Calculated properties

Task: estimate the LDA result for W replacing Zr in Hf2ZrNbN4 in P-6m2 (substituted fraction x = 1/4).
Answer: density of states within about 0.4 eV of the Fermi level 0.353 states/eV per atom

Q: What does mBEEF give for a (100)-oriented surface of FrTl2Cl3 in I4/mmm (d_slab = 4.7 Å) (remark: doubtful: it includes the strain energy of another functional's geometry)?
A: The surface energy is 0.1 J/m2.

Q: What does r2SCAN+SOC give for La substituting for Y in Y2Rh2In in C2/m (1 in 12)?
A: The density of states within about 0.4 eV of the Fermi level is 0.613 states/eV per atom.

Task: estimate the HSE06 result for a (110)-oriented surface of Mg2Y3In in P4/mmm (d_slab = 10.6 Å).
Answer: work function 3.8 eV